DFT results

PBE run on In3Ga5N4As4 (P3m1), +0.75% uniaxial strain along [1-100] finished: average transverse strain = -0.209 %
PBE run on Ta2Si3C5 (#156), +1.5% uniaxial strain along [0001] finished: average transverse strain = -0.347 %
PBE run on Ti2CN (P3m1), +1.2% uniaxial strain along [0001] finished: average transverse strain = -0.253 %
PBEsol run on TaNbCN (#156), -1.5% uniaxial strain along [0001] finished: average transverse strain = 0.756 %